Computed values

Calculations on hexagonal AlSe (space group P63/mmc) with derived from AMSET without the carriers' screening of phonons (r2SCAN's bands fitted to HSE06's, with spin-orbit coupling), and from the phonons' Boltzmann equation (r2SCAN+rVV10) yield a peak figure of merit with electrons at 600 K for the lattice scaled from 300 K of 0.11. With DFT-r2SCAN, we obtain for Zr8Sn4CN3 (space group P-3m1) a ratio of the second-greatest to the greatest of the three principal plasma energies of 1, a share of sunlight that a flat surface absorbs of 41 %, a transmittance of daylight through a film 200 nm thick of 0.00 %, a plasmonic quality −ε1/ε2 at 555 nm of 0.00, a reflectance at 555 nm of 51 % and a contrast of the reflectance between polarisations at 555 nm of 0 points. Calculations on the (11-20) facet of rhombohedral Fe12As5 (space group R32) with r2SCAN+rVV10 yield a surface energy of 1.43 J/m². With derived from Eliashberg theory (on r2SCAN's linear response, with PBEsol's spin-orbit correction), we obtain for Hf3AlN (space group Cmcm) a depairing current density without defects of 1.77 MA/cm². As measured, GaN (P63mc) has a thermal conductivity of 200 W/(m K) (along c). Calculations on zinc-blende GaN (space group F-43m) (temperature: 300) with DFT-PBEsol yield a lattice thermal conductivity along c at 300 K by the Boltzmann equation in PBEsol of 215.61 W/(m K). With r2SCAN+rVV10, we obtain for the (21-32) facet of hexagonal Cs3O (space group P63/mcm) a work function of 1.71 eV. Calculations on DyTiSbO6 (space group P312) with DFT-r2SCAN yield a formation energy of -2.85 eV per atom. Calculations on trigonal La2Pd12As7 (space group P-3) with DFT-r2SCAN yield a density of 9.45 g/cm³, an energy above competing phases of -4 meV/atom, a cohesive energy of 4.36 eV/atom and a states at Fermi level of 0.45 per eV per atom.